Computed values

CuPt-ordered InGaP2 in R3m, (11-20) surface, 8.0 Å film by GGA-PBEsol => conduction band minimum below the vacuum level 4.06 eV
TiSn2S3Se3 in R3, ultrathin sheet, 1 layer thick by r2SCAN+rVV10 (remark: doubtful) => conduction band minimum below the vacuum level 6.01 eV
Sb4Se3Te3 in C2/m, (010) surface, 6.2 Å film by GGA-PBE => conduction band minimum below the vacuum level 4.60 eV
quartz (SiO2) in P3_221, (0001)-oriented surface, t_film = 9.1 Å by GGA-PBE => conduction band minimum below the vacuum level 4.56 eV [measured: SiO2 (phase not stated): electron affinity 0.9 eV]
beta-GaN(110), t_film = 6.4 Å by PBE+D3(BJ) => conduction band minimum below the vacuum level 4.23 eV [measured: GaN (P63mc): electron affinity 4.1 eV (n-type)]
InAlO3(10-10) in P6_3/mmc, t_film = 8.5 Å by GGA-PBEsol => conduction band minimum below the vacuum level 4.40 eV
zinc-blende HfC in F-43m, (110) surface, 7.1 Å film by HSE06@PBE => conduction band minimum below the vacuum level 2.69 eV
Cd2SeTe in R3m, (11-20) surface, 8.9 Å film by vdW-DF => conduction band minimum below the vacuum level 4.23 eV
InP(110), t_film = 4.2 Å by HSE06@PBE => conduction band minimum below the vacuum level 3.41 eV [measured: electron affinity 4.38 eV (single crystal, (110) face, photoelectric threshold minus gap)]
CdHg2Zn3Se6(010) in Cm, t_film = 6.3 Å by HSE06@PBE => conduction band minimum below the vacuum level 4.19 eV
BPC2, slab model of the (110) surface, approximately 11 Å in thickness, {112}-oriented in the parent tetragonal frame, gallium in place of the outermost boron by GGA-PBEsol => conduction band minimum below the vacuum level 4.66 eV
layered hexagonal AlN(10-10), t_film = 8.6 Å by GGA-PBE => conduction band minimum below the vacuum level 2.83 eV [measured: AlN (phase not stated): electron affinity 1.9 eV (clean surface, approximate)]
InSbSTe2, ultrathin sheet by BLYP (remark: doubtful) => conduction band minimum below the vacuum level 5.29 eV
GeSiO4 in Cmmm, (010) surface, 9.3 Å film by GGA-PBE => conduction band minimum below the vacuum level 5.72 eV
ordered Cd0.5Hg0.5Se0.25Te0.75(11-20) in R3m, t_film = 9.3 Å by PBE+D3(BJ) => conduction band minimum below the vacuum level 4.04 eV
α-CdSO4(100), t_film = 9.8 Å by DFT-LDA => conduction band minimum below the vacuum level 5.18 eV